CuAu5Ca6 (C2/m), neutral copper-on-gold antisite defect (site 3 of 3), vs. pure elements, 36 atoms/cell; SevenNet-l3i5 (machine-learned potential); formation energy 1.44 eV